Computed values

When an O atom (bonded to 1 Ga and 2 Zn at 1.77 to 1.95 Å) in amorphous InGaZnO4 of low density (5.24 g/cm³) (defect-free, quenched sample 7) is calculated with r2SCAN with semicore states (remark: such values missed their lab check; a learned potential made the glass), the quadrupole coupling C_Q of ¹⁷O is 4.67 MHz.